[r2SCAN+D3(BJ)] La2NBr2 (P-3m1): density = 5.706 g/cm³, mean distance to the nearest neighbour = 2.799 Å, lattice constant a = 3.893 Å, lattice constant c = 10.02 Å, mean distance from the N site to its 6 nearest neighbours = 2.645 Å
[PBEsol] TiCrIrZn (F-43m), -2% uniaxial strain along [001]: density = 10.82 g/cm³, mean distance to the nearest neighbour = 2.612 Å, shortest distance from Zn to its first shell of neighbours = 2.612 Å, longest distance from Zn to its first shell of neighbours = 2.612 Å, mean transverse strain = 0.745 %
[PBEsol] AuAg (P4/nmm): density = 14.93 g/cm³, mean distance to the nearest neighbour = 2.811 Å, lattice constant a = 3.394 Å, lattice constant c = 5.885 Å, shortest distance from Au to another atom = 2.811 Å
[r2SCAN] FePd3Ni4 (Immm): density = 10.10 g/cm³, mean distance to the nearest neighbour = 2.543 Å, lattice constant a = 3.627 Å, lattice constant b = 3.732 Å, lattice constant c = 14.81 Å, mean distance from the Pd site to its 12 nearest neighbours = 2.621 Å
[r2SCAN] Al2TaC2 (C2/c): density = 7.328 g/cm³, mean distance to the nearest neighbour = 2.073 Å, lattice constant a = 5.365 Å, lattice constant b = 8.693 Å, lattice constant c = 5.387 Å, β of the conventional cell = 110.9 °
[r2SCAN] B5P3As2 (C2): density = 3.970 g/cm³, mean distance to the nearest neighbour = 1.981 Å, lattice constant a = 10.35 Å, lattice constant b = 4.632 Å, lattice constant c = 7.319 Å, β of the conventional cell = 135.0 °
[r2SCAN] Pb4CaTe5 (R-3m): density = 7.240 g/cm³, mean distance to the nearest neighbour = 3.249 Å, lattice constant a = 4.603 Å, lattice constant c = 56.51 Å, mean distance from the Pb site to its 6 nearest neighbours = 3.268 Å
[r2SCAN] Ba3LaTa4Ir4 (I4mm): density = 10.74 g/cm³, mean distance to the nearest neighbour = 2.890 Å, lattice constant a = 6.442 Å, lattice constant c = 15.23 Å, mean distance from the La site to its 14 nearest neighbours = 3.628 Å
[r2SCAN] AgCu6In (P-6m2): density = 9.339 g/cm³, mean distance to the nearest neighbour = 2.582 Å, lattice constant a = 5.366 Å, lattice constant c = 4.306 Å, mean distance from the Ag site to its 12 nearest neighbours = 2.689 Å
[PBEsol] Mg2Ru3O8 (C2/m): density = 5.714 g/cm³, mean distance to the nearest neighbour = 1.985 Å, lattice constant b = 5.571 Å, mean distance from the Mg site to its 6 nearest neighbours = 2.109 Å
[r2SCAN] MgHg3S3Te (P3m1): density = 6.423 g/cm³, mean distance to the nearest neighbour = 2.572 Å, lattice constant a = 4.267 Å, lattice constant c = 27.87 Å, mean distance from the Hg site to its 4 nearest neighbours = 2.642 Å
[r2SCAN] AuIn2AsS2 (I-4m2): density = 6.124 g/cm³, mean distance to the nearest neighbour = 2.536 Å, lattice constant a = 4.194 Å, lattice constant c = 17.44 Å, mean distance from the Au site to its 4 nearest neighbours = 2.513 Å
[r2SCAN] Ca2CrNbO6 (C2/m): density = 4.608 g/cm³, mean distance to the nearest neighbour = 2.047 Å, lattice constant a = 9.433 Å, lattice constant b = 5.480 Å, lattice constant c = 5.492 Å, β of the conventional cell = 125.4 °
[r2SCAN] CePt4In (F-43m), +1% biaxial strain in the (001) plane: density = 15.40 g/cm³, mean distance to the nearest neighbour = 2.831 Å, shortest distance from Ce to its first shell of neighbours = 3.139 Å, longest distance from Ce to its first shell of neighbours = 3.310 Å, strain normal to the (001) plane = -1.144 %
[r2SCAN] Mn5Pt4Au (P4/mmm), spins alternating (110) planes: density = 13.78 g/cm³, mean distance to the nearest neighbour = 2.716 Å
[PBEsol] Mg2Cd5O7 (Imm2): density = 5.759 g/cm³, mean distance to the nearest neighbour = 2.067 Å, lattice constant a = 3.449 Å, lattice constant b = 24.45 Å, lattice constant c = 4.942 Å, mean distance from the Cd site to its 4 nearest neighbours = 2.195 Å
[r2SCAN] PbZrSe3 (Amm2): density = 5.949 g/cm³, mean distance to the nearest neighbour = 2.634 Å, lattice constant a = 5.254 Å, lattice constant b = 7.367 Å, lattice constant c = 7.721 Å, mean distance from the Zr site to its 6 nearest neighbours = 2.665 Å
[r2SCAN] Ti5In3 (P63/mcm): density = 6.322 g/cm³, mean distance to the nearest neighbour = 2.762 Å, lattice constant a = 8.063 Å, lattice constant c = 5.446 Å, mean distance from the In site to its 11 nearest neighbours = 2.942 Å
[PBEsol] Cs2RuF6 (P-3m1): density = 4.816 g/cm³, mean distance to the nearest neighbour = 2.192 Å, lattice constant a = 6.168 Å, mean distance from the Ru site to its 6 nearest neighbours = 1.928 Å [experiment: a = 6.23, c = 5 Å (hexagonal, X-ray powder diffraction)]
[r2SCAN] TaMoCN (P3m1), P3m1 order with 19% unlike pairs: density = 11.73 g/cm³, mean distance to the nearest neighbour = 2.199 Å, lattice constant a = 2.935 Å, lattice constant c = 22.99 Å
[r2SCAN] CoMn (Pnma): density = 9.383 g/cm³, mean distance to the nearest neighbour = 2.389 Å, lattice constant a = 4.200 Å, lattice constant b = 3.883 Å, lattice constant c = 4.942 Å, mean distance from the Mn site to its 12 nearest neighbours = 2.425 Å
[r2SCAN] Lu2PBi (P4/nmm): density = 8.582 g/cm³, mean distance to the nearest neighbour = 2.724 Å, lattice constant a = 4.829 Å, lattice constant c = 9.789 Å, mean distance from the P site to its 5 nearest neighbours = 2.618 Å
[r2SCAN] KScNb2O6 (I-42m): density = 5.004 g/cm³, mean distance to the nearest neighbour = 2.108 Å, lattice constant a = 5.512 Å, lattice constant c = 7.992 Å, mean distance from the Sc site to its 4 nearest neighbours = 2.189 Å
[r2SCAN] Li7Al3 (C2/m): density = 1.341 g/cm³, mean distance to the nearest neighbour = 2.675 Å, lattice constant a = 12.93 Å, lattice constant b = 4.584 Å, lattice constant c = 5.542 Å, β of the conventional cell = 102.4 °
[HSE06] ScPb2TaO6 (P21/c), at 6 GPa: density = 9.470 g/cm³, mean distance to the nearest neighbour = 2.099 Å, shortest distance from Pb to another atom = 2.532 Å
[r2SCAN] Ta2CrMo (P4/mmm): density = 13.48 g/cm³, mean distance to the nearest neighbour = 2.732 Å, lattice constant a = 4.456 Å, lattice constant c = 3.162 Å, mean distance from the Ta site to its 8 nearest neighbours = 2.732 Å
[PBEsol] gadolinium dicarbide (GdC2) (C2/c): density = 7.145 g/cm³, mean distance to the nearest neighbour = 1.667 Å, lattice constant a = 6.306 Å, lattice constant b = 4.114 Å, lattice constant c = 6.721 Å, β of the conventional cell = 104.9 ° [experiment: GdC2 (CaC2 type, I4/mmm): density 6.93 g/cm³]
[PBEsol] Cs2AgBiCl6 (P4/mmm), P4/mmm order with 67% unlike pairs: density = 4.311 g/cm³, mean distance to the nearest neighbour = 2.895 Å
[r2SCAN] Ta5MoSi4 (P4/m): density = 11.97 g/cm³, mean distance to the nearest neighbour = 2.521 Å, lattice constant a = 6.623 Å, lattice constant c = 3.519 Å, mean distance from the Mo site to its 4 nearest neighbours = 2.564 Å
[HSE06+D3] C4H7N3Te2 (P21/c): density = 2.704 g/cm³, mean distance to the nearest neighbour = 1.267 Å, lattice constant a = 6.365 Å, lattice constant b = 9.123 Å, lattice constant c = 14.91 Å, β of the conventional cell = 90.83 °
[r2SCAN] molybdenum trioxide (MoO3) (P6/mmm): density = 5.647 g/cm³, mean distance to the nearest neighbour = 1.981 Å, lattice constant a = 3.606 Å, lattice constant c = 3.758 Å, mean distance from the Mo site to its 8 nearest neighbours = 2.031 Å [experiment: MoO3 (Pnma): density 4.7 g/cm³ (298 K)]
[PBEsol] MoCo2Pt (I4/mmm): density = 13.58 g/cm³, mean distance to the nearest neighbour = 2.584 Å, lattice constant a = 3.751 Å, lattice constant c = 7.108 Å, mean distance from the Pt site to its 12 nearest neighbours = 2.606 Å